Simulation summary

Mn-Au-Ag compound MnAu2Ag (space group I-4m2), (100) surface, 6.0 Å thick by SevenNet-l3i5 (machine-learned potential) -> surface energy 0.9 J/m²
AuAsO4 (space group C2/c) by DFT-PBEsol (remark: doubtful: it relaxed to a cell whose proportions differ from the given one's by over 8%) -> hole mass (harmonic mean over directions) 2.083 m_e, shear modulus (Hill average) 12.82 GPa, Young's modulus (Hill average) 32.97 GPa, Poisson's ratio (Hill average) 0.286, longitudinal speed of sound in a polycrystal 2.690 km/s, transverse speed of sound in a polycrystal 1.474 km/s
(001) ε-FeSi-type NiSi surface, 6.7 Å thick by r²SCAN+rVV10 -> density of states within about 0.2 eV of the Fermi level 0.353 states/eV per atom
PdPtGe (palladium platinum germanide) (space group P63mc), (10-10) surface, 3.5 Å thick by DFT-PBEsol -> surface energy 1.6 J/m²
Hf4C2AsTe (space group P-6m2) by SevenNet-l3i5 (machine-learned potential) -> volume 17 Å³ per atom
Ag2HgSnSe2Te2 (space group C2), Au substituting for Ag, 1 in 8 by BEEF-vdW (remark: doubtful: it includes the strain energy of another functional's geometry) -> substitution energy 0.3 eV
V2RuSi2 (vanadium ruthenium silicide) (space group P4/mbm) by DFT (r2SCAN) -> formation energy -0.5 eV per atom
Ga2AlNAs2 (space group Cm), V(Al)^0 center, relative to the pure elements, supercell of 36 atoms by DFT (r2SCAN) -> formation energy 4.4 eV
Ca6Ge2O (space group P21/c), F(O) center, sublattice concentration 1/4 by hybrid DFT (HSE06) -> computed widest gap near the Fermi level 0.617 eV, computed gap between filled and empty levels 0.000 eV
Ti-W-Ru-Co compound TiWRu3Co3 (space group P-4m2), Zr(Ti) center, sublattice concentration 1/4 by DFT-PBEsol -> substitution energy 0.4 eV
ScV3B8 (scandium vanadium boride) (space group P6/mmm) by r²SCAN+D3(BJ)-ATM -> density of states within about 0.4 eV of the Fermi level 0.292 states/eV per atom
Sr-La-Co compound SrLaCo (space group Cmcm) by DFT-PBEsol -> lattice constant a 3.916 Å, lattice constant b 23.87 Å, lattice constant c 3.931 Å, density 5.160 g/cm³, mean distance to the nearest neighbour 3.006 Å, shortest distance between two atoms 2.336 Å